Calculated properties

cubic CrCoNiGa (space group F-43m) / DFT (r2SCAN) / reflectance at 450 nm: 48 % / reflectance at 550 nm: 60 % / reflectance at 633 nm: 56 % / reflectance at 650 nm: 55 %
La2ScPd9 (space group P4/mmm) / DFT (r2SCAN) / reflectance at 450 nm: 53 % / reflectance at 550 nm: 52 % / reflectance at 633 nm: 50 % / reflectance at 650 nm: 50 %
hexagonal Zr6Si2P (space group P-62m) / DFT (r2SCAN) / reflectance at 450 nm: 41 % / reflectance at 550 nm: 55 % / reflectance at 633 nm: 62 % / reflectance at 650 nm: 61 %
hexagonal PrAuGe (space group P6_3mc) / DFT (r2SCAN) / reflectance at 450 nm: 40 % / reflectance at 550 nm: 49 % / reflectance at 633 nm: 59 % / reflectance at 650 nm: 60 %
orthorhombic AgS (space group Cmcm) / DFT (r2SCAN) / reflectance at 450 nm: 17 % / reflectance at 550 nm: 11 % / reflectance at 633 nm: 18 % / reflectance at 650 nm: 18 %
orthorhombic Ba3Al2Sn2 (space group Immm) / DFT (r2SCAN) / reflectance at 450 nm: 46 % / reflectance at 550 nm: 43 % / reflectance at 633 nm: 41 % / reflectance at 650 nm: 42 %
monoclinic Sr2C2At (space group C2/c) / r2SCAN+rVV10 / reflectance at 450 nm: 12 % / reflectance at 550 nm: 13 % / reflectance at 633 nm: 15 % / reflectance at 650 nm: 15 %
hexagonal RhIn6Bi2 (space group P-62m) / r2SCAN+rVV10 / reflectance at 450 nm: 66 % / reflectance at 550 nm: 72 % / reflectance at 633 nm: 69 % / reflectance at 650 nm: 69 %
trigonal Sc2NH2 (space group P-3m1) / DFT (r2SCAN) / reflectance at 450 nm: 26 % / reflectance at 550 nm: 27 % / reflectance at 633 nm: 30 % / reflectance at 650 nm: 31 %
Hg2SeS (space group P3m1) / r2SCAN+rVV10 / reflectance at 450 nm: 29 % / reflectance at 550 nm: 27 % / reflectance at 633 nm: 27 % / reflectance at 650 nm: 27 %
orthorhombic Pd8Au2P (space group Immm) / DFT (r2SCAN) / reflectance at 450 nm: 53 % / reflectance at 550 nm: 59 % / reflectance at 633 nm: 64 % / reflectance at 650 nm: 65 %
tetragonal SrPt2P2 (space group P4/nmm) / DFT (r2SCAN) / reflectance at 450 nm: 35 % / reflectance at 550 nm: 46 % / reflectance at 633 nm: 55 % / reflectance at 650 nm: 56 %